Within HSE06 at r2SCAN's lattice, the titanium-silicon pair (TiSi–SiC) in 4H-SiC (space group P6₃mc, no. 186) (4H polytype, charge -1, Cs but nearly C3v symmetry) is found to have a ⟨d(Si–Si)⟩ over 3 Si neighbors of the defect Si of 2.171 Å.